| compound | system | functional | remark | result |
|---|---|---|---|---|
| bare amorphous HfO2 | etch step *OH + *OH → *O + H2O(g) (H2O forming from OH and a neighbouring OH; once the site has reacted with 2 HCl), 1.19 nm² cell | transition-state theory on ωB97M-V//r²SCAN+rVV10 | not checked against measurements; one patch of a glass that a learned potential made; the initial surface may have a lower form; the products lie above the transition state | decimal logarithm of the rate constant for surmounting the barrier (s⁻¹) at T = 25 °C -7.8; decimal logarithm of the rate constant for surmounting the barrier (s⁻¹) at T = 250 °C 1.2; decimal logarithm of the rate constant for surmounting the barrier (s⁻¹) at T = 600 °C 6.0 |
| otherwise clean Si0.5Ge0.5(001)-(2×1) strained to the Si lattice constant (−2.0%) | reaction SiHCl2* → SiCl2* + H* (decomposition of an adsorbed fragment; the group's H moves to a surface Si atom that is three or more bonds from its site, and its Si atom bonds to a surface Ge atom that is two bonds from its site) at the two atoms of one dimer (Si-SiHCl2 and Si-H), 2.36 nm² simulation cell | transition-state theory on HSE06-D3(BJ)//r²SCAN+rVV10 | r2SCAN+rVV10 missed its lab check on barriers; a lower path may exist; one random arrangement of the alloy; the reference surface relaxed to a lower form | decadic logarithm of the kinetic constant for passing over the barrier, k in s⁻¹, at 400 °C -1.3; decadic logarithm of the kinetic constant for passing over the barrier, k in s⁻¹, at 600 °C 1.9; decadic logarithm of the kinetic constant for passing over the barrier, k in s⁻¹, at 800 °C 3.9; decadic logarithm of the kinetic constant for passing over the barrier, k in s⁻¹, at 1000 °C 5.3 |
| hydroxyl-covered α-Al2O3(0001) surface bearing 15.3 bridging OH groups nm⁻² | reaction O-H* + HfI4 → O-HfI3* + HI (first ligand exchange), 1.37 nm² simulation cell | transition-state theory on RPBE//r²SCAN+rVV10 | r2SCAN+rVV10 missed its lab check on barriers; a lower path may exist; a more strongly bound state lies off this path | log10 of the surface reaction rate constant in s⁻¹, starting from the adsorbed state, at 100 °C 2.0 |
| Si(111) capped by a monolayer of H, one on each topmost Si | etch step (*Si)Ge(OH)3 + HF(g) + H2O(g) → *SiH + GeF(OH)3(g) + H2O(g) (HF breaking the last Ge-Si back bond, with H2O as the proton's relay), in-plane supercell area: 1.15 nm2 | transition-state theory on RPBE//r²SCAN+rVV10 | r2SCAN+rVV10 missed its lab check on barriers | log10 of the surface reaction rate constant in s⁻¹ at 25 °C, from the adsorbed state -31.7; log10 of the surface reaction rate constant in s⁻¹ at 250 °C, from the adsorbed state -13.1; log10 of the surface reaction rate constant in s⁻¹ at 600 °C, from the adsorbed state -3.2 |
| β-Si3N4(0001) with 6.0 surface NH2 and 6.0 surface NH species per square nanometre | reaction Hf-N-H* + AlCl3 → Hf-N-AlCl2* + HCl (next cycle's ligand exchange; following N-H* + HfCl4 → N-HfCl3* + HCl and then N-HfCl3* + NH3 → N-HfCl2(NH2)* + HCl and then N-HfCl2(NH2)* + NH3 → N-HfCl(NH2)2* + HCl and then N-HfCl(NH2)2* + NH3 → N-Hf(NH2)3* + HCl; the grafted Hf is bonded to one N and two NH2 of the surface), 1.50 nm² simulation cell | transition-state theory on r²SCAN+rVV10 | this method missed its lab check on barriers; the products lie above the transition state; the saddle may be that of another motion | log10 of the surface reaction rate constant in s⁻¹, starting from the adsorbed state, at 100 °C -2.4; log10 of the surface reaction rate constant in s⁻¹, starting from the adsorbed state, at 200 °C 0.9; log10 of the surface reaction rate constant in s⁻¹, starting from the adsorbed state, at 300 °C 3.1; log10 of the surface reaction rate constant in s⁻¹, starting from the adsorbed state, at 400 °C 4.6 |
| hydroxylated α-cristobalite SiO2(101) with 4.9 single silanols per nm² | reaction O-H* + SiH2(NHtBu)2 → O-SiH2(NHtBu)* + tBuNH2 (first ligand exchange), 1.63 nm² simulation cell | transition-state theory on HSE06-D3(BJ)//r²SCAN+rVV10 | r2SCAN+rVV10 missed its lab check on barriers | log10 of the surface reaction rate constant in s⁻¹, starting from the adsorbed state, at 100 °C 6.9; log10 of the surface reaction rate constant in s⁻¹, starting from the adsorbed state, at 200 °C 8.1; log10 of the surface reaction rate constant in s⁻¹, starting from the adsorbed state, at 300 °C 8.8; log10 of the surface reaction rate constant in s⁻¹, starting from the adsorbed state, at 400 °C 9.3 |
| Ge(111) with one H atom bonded to every first-layer Ge atom | reaction Ge-H* + Hf(NMe2)4 → Ge-Hf(NMe2)3* + HNMe2 (ligand exchange on a hydrogen-ended surface), 1.25 nm² simulation cell | transition-state theory on r²SCAN+rVV10 | not checked against measurements | log10 of the surface reaction rate constant in s⁻¹, starting from the adsorbed state, at 100 °C 7.5; log10 of the surface reaction rate constant in s⁻¹, starting from the adsorbed state, at 200 °C 8.5; log10 of the surface reaction rate constant in s⁻¹, starting from the adsorbed state, at 300 °C 9.1; log10 of the surface reaction rate constant in s⁻¹, starting from the adsorbed state, at 400 °C 9.6 |
| H-covered GaN(0001), with one Al atom in the nearest like top site that isn't bonded to the site | reaction H* + H* → H2(g) (recombinative desorption) at two neighbouring top atoms (Ga-H and Ga-H), three out of four top-layer atoms carry H, 1.05 nm² simulation cell | transition-state theory on RPBE//r²SCAN+rVV10 | r2SCAN+rVV10 missed its lab check on barriers | decadic logarithm of the kinetic constant for passing over the barrier, k in s⁻¹, at 700 °C 2.6; decadic logarithm of the kinetic constant for passing over the barrier, k in s⁻¹, at 900 °C 4.6; decadic logarithm of the kinetic constant for passing over the barrier, k in s⁻¹, at 1100 °C 6.1 |
| fluorinated β-Ga2O3 (010) surface with an F coverage of 11.6 nm⁻² | ligand transfer F* + AlCl(CH3)2 → Cl* + AlF(CH3)2, which hands Cl to a top Ga atom (originally bonded to 3 F and 2 O; already with 2 Cl in place of as many F), in-plane supercell area: 1.37 nm2 | transition-state theory on HSE06-D3(BJ)//r²SCAN+rVV10 | r2SCAN+rVV10 missed its lab check on barriers; a higher saddle may lie on the way; the products lie above the transition state; the surface is metastable, as it has a lower form | log10 of the surface reaction rate constant in s⁻¹ at 150 °C, from the adsorbed state 2.2; log10 of the surface reaction rate constant in s⁻¹ at 250 °C, from the adsorbed state 4.1; log10 of the surface reaction rate constant in s⁻¹ at 350 °C, from the adsorbed state 5.3 |
| clean Si(001)-(2×1) surface with Ge as the topmost atomic layer | reaction As (second layer) + Ge (top layer) → As (top layer) + Ge (second layer) (direct exchange between the top two layers; the two bonded atoms swap places directly, with no adatom or vacancy to help), 2.36 nm² simulation cell | transition-state theory on rev-vdW-DF2//r²SCAN+rVV10 | not checked against measurements; its electronic state is in doubt | decadic logarithm of the kinetic constant for passing over the barrier, k in s⁻¹, at 400 °C 3.7; decadic logarithm of the kinetic constant for passing over the barrier, k in s⁻¹, at 600 °C 5.9; decadic logarithm of the kinetic constant for passing over the barrier, k in s⁻¹, at 800 °C 7.3; decadic logarithm of the kinetic constant for passing over the barrier, k in s⁻¹, at 1000 °C 8.2 |
| otherwise bare GaN(11-20) | reaction CH3* → CH2* + H* (decomposition of an adsorbed fragment; the group's H moves to a surface N atom that is three or more bonds from its site, and its C atom bonds to a surface Ga atom that is two bonds from its site) at two bonded surface atoms (Ga-CH3 and N-H), 1.14 nm² simulation cell | transition-state theory on HSE06-D3(BJ)//r²SCAN+rVV10 | r2SCAN+rVV10 missed its lab check on barriers; a structure isn't fully relaxed | decadic logarithm of the kinetic constant for passing over the barrier, k in s⁻¹, at 700 °C 1.4; decadic logarithm of the kinetic constant for passing over the barrier, k in s⁻¹, at 900 °C 3.3; decadic logarithm of the kinetic constant for passing over the barrier, k in s⁻¹, at 1100 °C 4.7 |
| otherwise clean Si(001)-(2×1) with one subsurface C atom directly below the reaction site | reaction SiH2* → SiH* + H* (decomposition of an adsorbed fragment; the group's H moves to a surface Si atom that is bonded to its site) bridging neighbouring atoms of two dimers in one row (Si and Si), 2.36 nm² simulation cell | transition-state theory on HSE06-D3(BJ)//r²SCAN+rVV10 | r2SCAN+rVV10 missed its lab check on barriers; a state with two lone dangling bonds may have a lower, spin-polarized form | decadic logarithm of the kinetic constant for passing over the barrier, k in s⁻¹, at 400 °C 8.3; decadic logarithm of the kinetic constant for passing over the barrier, k in s⁻¹, at 600 °C 9.3; decadic logarithm of the kinetic constant for passing over the barrier, k in s⁻¹, at 800 °C 10.0; decadic logarithm of the kinetic constant for passing over the barrier, k in s⁻¹, at 1000 °C 10.4 |
| clean (001) surface of germanium with 2×1 periodicity | reaction In (second layer) + Ge (top layer) → In (top layer) + Ge (second layer) (direct exchange between the top two layers; the two bonded atoms swap places directly, with no adatom or vacancy to help), 2.56 nm² simulation cell | transition-state theory on RPBE//r²SCAN+rVV10 | not checked against measurements | log10(k/s⁻¹) from an intermediate at 300 °C 9.8; log10(k/s⁻¹) from an intermediate at 400 °C 10.3; log10(k/s⁻¹) from an intermediate at 500 °C 10.7 |
| clean InN(11-20) | reaction Be (adatom) + In (top layer) → Be (top layer) + In (adatom) (an adatom's exchange into the top layer), 1.40 nm² cell | transition-state theory on r²SCAN+rVV10 | not checked against measurements | decadic logarithm of the kinetic constant for passing over the barrier, k in s⁻¹, at 400 °C 8.2; decadic logarithm of the kinetic constant for passing over the barrier, k in s⁻¹, at 550 °C 9.0; decadic logarithm of the kinetic constant for passing over the barrier, k in s⁻¹, at 700 °C 9.6 |